DFT results

* Zn(C₂H₅)* + H* → Zn* + C₂H₆* on the Ru(0001) surface: optB88-vdW//rev-vdW-DF2 (remark: this method puts whole depositions too far uphill) reaction energy at infinite separation of the adsorbed species -0.17 eV